{"compound": "hydroxylated α-cristobalite SiO2(101) (single silanols, 4.9 OH/nm²)", "system": "Hf atom (in C13H17Hf; bonded to 11 C, and to O of the surface) of the adsorbed product of the step O-H* + Hf(MeCp)2Me(OMe) → O-Hf(MeCp)2Me* + MeOH, coverage 0.61 per nm²", "method": "HSE06 ΔSCF on r2SCAN+rVV10 geometries", "remark": "its lab check passed, but had no case like this; its calibration, in a metal, may not carry over; the product may have lower forms; less sure for a transition metal in a compound", "binding energy Eb of the hafnium 4f7/2 level with respect to the vacuum level of the surface without adsorbates (calibrated to one measured line) [eV]": 21.20}
{"compound": "Pd_6 adsorbed on pristine β-Mo2N(001)", "system": "lowest heaped or upright form", "method": "GGA-PBEsol", "min. d(Pd–Pd), intracluster [angstrom]": 2.53, "closest contact with a surface N atom [angstrom]": 2.02, "sum of the Bader charges of the cluster atoms [e]": -1.66, "net Hirshfeld spin moment of the cluster [μB]": 0.0, "binding energy of the cluster to the surface, relative to the free cluster in the same frozen geometry (positive if bound) [eV]": 14.64}
{"compound": "(001)-oriented freestanding β-Ga2O3 (C2/m) film 6 cation layers thick", "system": "indexed on a 12.2 × 3.0 × 5.8 Å cell, 2×1 cell, with 1 × (O added as a peroxide) on each face per 37 Å² cell", "method": "r2SCAN+rVV10", "remark": "not checked against measurements", "mean bond length of peroxide O bound to 2 cations (at the surface) [Å]": 2.03, "mean Bader charge of peroxide O bound to 2 cations (at the surface) [e]": -0.66}
{"compound": "orthorhombic B3 Nb2", "space_group": "Cmcm, orthorhombic", "system": "r2SCAN structure, axes c < a < b", "method": "PBEsol + Boltzmann transport with a constant relaxation time", "remark": "the same calculation in r2SCAN missed its lab check on Hall coefficients for a constant mean free path", "ordinary low-field Hall coefficient RH for B ∥ a at 295 K (negative for electrons) [×10⁻¹⁰ m³/C]": -0.995, "ordinary RH (B ∥ b, B → 0, 295 K) [×10⁻¹⁰ m³/C]": -0.701, "295 K low-field ordinary Hall coefficient (B along c, electrons negative, holes positive) [×10⁻¹⁰ m³/C]": -2.37, "ordinary RH at 295 K (low-field limit, directional average, negative if electron-like) [×10⁻¹⁰ m³/C]": -1.36}
{"compound": "amorphous Al2O3 with 7.2 OH per nm²", "system": "Mo(CO)6 adsorbed on a full inhibitor layer of methanethiol (bound by MeSH + OH* → CH3S* + H2O; 4.5 per nm²), less one molecule per cell,, 1.11 nm² cell, gas at 10 Pa", "method": "transition-state theory on HSE06-D3(BJ)//r2SCAN+rVV10", "remark": "not checked against measurements; one patch of a glass that a learned potential made; the slab has a lower form; with estimated vibrations", "lg θeq for molecular adsorption at 250 °C, with no reactions considered": -5.3}
{"compound": "interstitial H2 molecule in 1:3:6 amorphous In-Ga-Zn oxide (ratio In:Ga:Zn)", "system": "mean over sites beside voids", "method": "DD-PBE0 + transition-state theory with r2SCAN prefactors", "remark": "a learned potential made the glass; not checked against measurements", "log10 of the hop frequency (s⁻¹) of H2 over its lowest migration barrier at 100 °C, q = 0": -1.2, "log10 of the hop frequency (s⁻¹) of H2 over its lowest migration barrier at 250 °C, q = 0": 2.6, "log10 of the hop frequency (s⁻¹) of H2 over its lowest migration barrier at 400 °C, q = 0": 4.7}
{"compound": "gaseous TiHF⁻", "system": "anion of: fluorohydridotitanium", "method": "ωB97M-V//ωB97X-D3(BJ)", "remark": "a ground state's spin is unsure; spin-contaminated", "spin degeneracy of the electronic ground state": 2}
{"compound": "a free-standing (111) film of 2 cation layers cut from monoclinic (P21/c) HfO2", "system": "bare", "method": "one-shot HSE06 on r2SCAN+rVV10 orbitals and geometries", "remark": "not checked against measurements", "surface energy per unit area (mean of both faces) [J/m2]": 1.32, "relative energy ΔE referenced to monoclinic P21/c bulk [meV per cation]": 1004.1}